First-principles data

According to ωB97M-V/C-PCM//B3LYP-D4, the aqueous cleavage of the Ge-O bond of Ge(GeH3)2(OH)-OGeH3 (a cluster model of germanium's native oxide) by H2O2 (keeping its O-O bond) (3 additional explicit water molecules, 1 M etchant, associative mechanism) (remark: this method missed its lab check) has a largest free energy barrier at 25 °C measured from the reactants or any preceding minimum of 96.0 kJ/mol and a log10 of the pseudo-first-order Eyring rate constant per bond in s⁻¹ at 25 °C and 1 mol/L etchant of -4.0.

At the HSE06 level, Al on Ga's site next to Be on Ga's site in wurtzite GaN in P63mc (net spin 1 μB at charge 0 and 0 μB at charge -1) shows a (0/1-) thermodynamic transition level above the valence band edge of 0.44 eV and a (0/1-) thermodynamic transition level below the conduction band edge of 2.78 eV.